Simulation summary

According to HSE06-D3(BJ)//r2SCAN+rVV10, the reaction MoO2Cl2 → MoO2Cl2* (in which the surface's O-Si bond parts) at a full inhibitor layer of (dimethylamino)trimethylsilane (bound by SiMe3(NMe2) → SiC3H9* + C2H6N*; 0.7 per nm²) on dehydrated a-SiO₂ (1.4 free OH nm⁻², strained and exposed Si) (in-plane cell area 1.45 nm²) (remark: not checked against measurements; an unconfirmed saddle; one patch of a glass that a learned potential made; the slab has a lower form) has a transition-state energy (relative to the separated reactants) of -0.13 eV and an activation barrier (from the adsorbed state) of 0.89 eV.